{"formula": "ScY2AlO6", "sg": "P-6m2", "xc": "MACE-MPA-0+D3(BJ) (machine-learned potential)", "bulk modulus B0 [GPa]": 157}
{"formula": "ordered Hf0.5Ti0.5Ge", "sg": "P21/m", "xc": "SevenNet-l3i5 (machine-learned potential)", "bulk modulus B0 [GPa]": 129}